## decomposition of surface-bound CH3CH2CH2CH to surface-bound CH3CH2CH2C and hydrogen adatom on Rh(211)
r2SCAN+rVV10//rev-vdW-DF2 results
remark: not checked against measurements; the slab's lower magnetic state isn't used
ΔE_rxn (species adsorbed separately): -0.75 eV

## a-InGaZnO4 cooled at a rate of 270 × 10¹² K/s, Zn atom (bonded to 5 O at 1.92 to 2.24 Å), quenched sample no. 3, free of defects
LAK on r2SCAN geometries results
remark: such values missed their lab check; a learned potential made the glass
QCC C_Q for Zn-67: -26.4 MHz

## Si nitride Si-N scission by HF (Si(NH2)(OH)2-NH2 cluster, aqueous phase), plus 3 explicit H2O, etchant conc. 1 M, proceeding associatively
PBE0-D3(BJ)/SMD//B3LYP-D4 results
remark: this method missed its lab check
Gibbs free energy of association of the separated reactants into the reactant complex at 25 °C: -20.1 kJ mol⁻¹
G_rel of the 1st TS (forming Si–F bond, 25 °C, zero at separated reactants): 12.3 kJ mol⁻¹
Gibbs free energy change for forming the intermediate adduct from the separated reactants at 25 °C: -45.4 kJ mol⁻¹
Gibbs free energy of TS2 (Si–N bond cleavage) relative to the separated reactants at 25 °C: -26.9 kJ mol⁻¹
relative Gibbs energy of the post-reaction complex (25 °C, separated reactants as zero): -85.6 kJ mol⁻¹

## decomposition of surface-bound CH2N to surface-bound HCN and hydrogen adatom on Mo(110)
rev-vdW-DF2 results
TS C···H distance (bond cleavage): 1.35 Å
absolute value of the transition-state imaginary frequency, frozen slab: 372 cm^-1
net Bader charge of the adsorbate at the transition state: -1.29 e
zero-point energy correction to the forward activation energy: -0.16 eV